First-principles data

Cu$_{2}$SnTe$_{3}$ [#44], (011)-oriented surface
functional: r²SCAN+rVV10
surface energy: 0.49 J/m2